When a HfTiCN(011̄8) slab (R3̄m) is calculated with r²SCAN, the adsorption energy of whole NH3 in r2SCAN is -0.93 eV. We ran r²SCAN on BeAl₂C₂ (R3m) and found that its bulk modulus is 177 GPa. We ran r²SCAN+rVV10 on Nb₂WMo₂O₁₄ (C2/m) and found that its volume is 14.3 Å³ per atom. When Sc4Ir3Hg2 (R-3m) is calculated with r²SCAN, the bulk modulus is 99 GPa. We ran r²SCAN on the (001) surface of Mg6MnO8 (Cmcm) and found that its surface energy is 1.17 J/m². When SrSi₂S₅ (R3̄c) is calculated with r²SCAN, the volume is 23.8 Å³ per atom. When a Pd₄Ag₃Hg(0001) slab (R3̄m) is calculated with the study of adsorption in BEEF-vdW (on RPBE's structures), the spread of the adsorption energy of O over BEEF-vdW's ensemble is 0.26 eV, the spread of the adsorption energy of OH over BEEF-vdW's ensemble is 0.19 eV and the spread of the adsorption energy of O less that of OH over BEEF-vdW's ensemble is 0.21 eV. When LaIrC2 (P41) is calculated with r²SCAN, the bulk modulus is 168 GPa. We ran r²SCAN on Gd2O2(SO4) (C2/c) (remark: without LO-TO splitting) and found that its highest zone-center phonon is 1176 cm⁻¹. When Y₃AlBr₃ (Pm3̄m) is calculated with r²SCAN+rVV10, the density is 4.52 g/cm³, the energy above competing phases is 43 meV/atom, the cohesive energy is 4.39 eV/atom and the states at Fermi level is 0.18 per eV per atom. We ran r²SCAN on Hf8Pt8In4Sb4H (P2) (no spin) and found that its formation energy is -0.95 eV per atom. When CsRbCuAs (Pmn2₁) is calculated with r²SCAN, the electronic permittivity by r2SCAN is 6.43. When a neutral Dy vacancy (VDy) in Dy₃ThRu₃ (R3m) (in the dysprosium-rich limit) is calculated with r²SCAN, the formation energy is 3.30 eV. When Pb₃Ru₃O₁₀ (I4̄m2) is calculated with r²SCAN, the bulk modulus is 152 GPa. When a Hf₂Sb(118) slab (I4/mmm) is calculated with PBEsol, the surface energy is 1.52 J/m². When ordered Sr₀.₂₅Ca₀.₇₅Mn₂O₄ (Pm) is calculated with r²SCAN+U, the largest atomic moment is 3.32 μB, the magnetisation is 0.00 T and the lead of parallel spins over the best other order is -33 meV per magnetic atom.